First-principles data

With DFT-r2SCAN, we obtain for NbCoB in I4/mmm a magnetic moment per atom of 0.00 μB per atom.